[DFT (PBEsol)] orthorhombic Hf₃In₂Mg₂Zr [Fmmm]: ΔHf = -0.12 eV atom⁻¹